w-aluminium nitride, interstitial O, total spin moment of 1 μB in the -1 charge state and 0 μB in the -2 charge state, with a metastable structure in the -2 charge state by r²SCAN (remark: one charge is never the lowest (negative U); such energies were too low in their lab check) => vertical luminescence energy for conduction-band electron capture, initial defect charge -1 0.60 eV, vertical photoionisation energy for electron release from charge state -2 3.74 eV, vertical emission energy for radiative hole capture at charge state -2 1.17 eV, vertical photoionization energy for hole emission from charge state -1 4.31 eV
4H-carborundum, Ge-Al pair (Ge_Si–Al_Si), hh configuration (hexagonal Si site + hexagonal Si site), total magnetic moment 1 μB for q = 0 and 0 μB for q = -1 by DD-r2SCAN (remark: the pair isn't bound at some charges; such values missed their lab check) => vertical luminescence energy for conduction-band electron capture, initial defect charge 0 3.00 eV, vertical photoionisation energy for electron release from charge state -1 3.35 eV, vertical emission energy for radiative hole capture at charge state -1 0.15 eV, vertical photoionization energy for hole emission from charge state 0 0.51 eV
cubic diindium trioxide, vacancy-F pair (V_In–F_O), In sublattice position coordinated by 6 O atoms, mean separation 2.19 Å, total spin magnetization 1 μB (charge state +1), 0 μB (charge state 0) by HISS (remark: one charge is never the lowest (negative U); the host also self-traps holes; such values missed their lab check) => vertical emission energy for radiative hole capture at charge state 0 0.76 eV
low quartz (silicon(IV) oxide), Mg-F pair (Mg_Si–F_O), net spin moment: 0 μB for charge +1, 1 μB for charge 0 by r²SCAN (remark: it has rearranged away from the named sites; the spin is unsure; one charge would lose its carrier to a band; such energies were too low in their lab check) => vertical luminescence energy for conduction-band electron capture, initial defect charge +1 1.26 eV, vertical photoionization energy for hole emission from charge state +1 5.35 eV
diamond cubic Si (Fd-3m), Sb on Si's site next to interstitial Si, net spin 0 μB at charge +1 and 1 μB at charge 0, in a metastable form at charge +1 and 0 by DD-r2SCAN (remark: such values missed their lab check) => vertical luminescence energy for conduction-band electron capture, initial defect charge +1 0.23 eV, vertical photoionisation energy for electron release from charge state 0 0.38 eV, vertical emission energy for radiative hole capture at charge state 0 0.77 eV, vertical photoionization energy for hole emission from charge state +1 0.92 eV
diamond (carbon), Au on a lattice site, net spin moment: 1 μB for charge +2, 2 μB for charge +1 by HSE06 (remark: the spin is unsure; such energies were too low in their lab check) => vertical luminescence energy for conduction-band electron capture, initial defect charge +2 4.50 eV, vertical photoionisation energy for electron release from charge state +1 4.88 eV, vertical emission energy for radiative hole capture at charge state +1 0.41 eV, vertical photoionization energy for hole emission from charge state +2 0.79 eV
InGaZnO4 (P2/m), Li on Zn's site next to N on O's site, with its cations ordered, on the O site with 2 Ga + 2 Zn neighbours at a mean 2.03 Å, net spin 2 μB at charge +2 and 1 μB at charge +1, in a metastable form at charge +2 by DD-r2SCAN (remark: one charge is never the lowest (negative U); such values missed their lab check) => vertical luminescence energy for conduction-band electron capture, initial defect charge +2 0.93 eV, vertical photoionisation energy for electron release from charge state +1 4.04 eV, vertical photoionization energy for hole emission from charge state +2 3.15 eV
β-Si3N4 (P63/m), vacancy of N next to interstitial H, on the N site with 3 Si neighbours at a mean 1.73 Å, net spin 0 μB at charge +2 and 1 μB at charge +1 by HISS (remark: one charge is never the lowest (negative U); such values missed their lab check) => vertical luminescence energy for conduction-band electron capture, initial defect charge +2 2.06 eV, vertical photoionisation energy for electron release from charge state +1 5.45 eV, vertical emission energy for radiative hole capture at charge state +1 1.18 eV, vertical photoionization energy for hole emission from charge state +2 4.57 eV